DFT results

According to transition-state theory on r2SCAN+rVV10 (no better than guessing on published processes), the initial uptake of tetrakis(dimethylamido)hafnium after the inhibitor butylphosphonic acid (100 Pa; a layer with a one-molecule gap in each cell wherever it stays) on TiN(111) with a monolayer of O occupying the next N sites and an H:O ratio of 1:3 in that layer, versus amorphous HfO2 with 6.7 OH per nm² (precursor at 10 Pa) (remark: this method missed its lab check on sticking probabilities; first steps on ideal surfaces, not a film's selectivity; one patch of a glass that a learned potential made; the limits are for a further step that takes 1 s or no time; this approach missed its lab check on selectivity; uptake on HfO2 may be too high; uptake on oxidised TiN is rough) has a lower limit of log10 of the uptake rate on oxidised TiN over that on HfO2 at 350 °C of 0.0 and an upper limit of log10 of the uptake rate on oxidised TiN over that on HfO2 at 350 °C of 2.4.